When MnInBr3 (Pnma) is calculated with r²SCAN+U+rVV10, the conduction-band density-of-states effective mass is 1.5 m_e, the effective density of states in the conduction band at 300 K is 4.4e+19 cm^-3, the E(next same-spin CB) − E(lowest CB) is 0.00 eV, the hole effective mass is 1.2 m_e, the mdh* is 2.1 m_e and the effective DOS Nv (T = 300 K) is 7.7e+19 cm^-3.
When Ta6W3Ru (P21/m) is calculated with r2SCAN, the shear elastic modulus is 88.0 GPa, the elastic modulus is 236 GPa, the negative ratio of transverse to axial strain is 0.34, the ρ is 17.2 g/cm3, the bulk modulus is 251 GPa and the elastic anisotropy (universal index) is 0.13.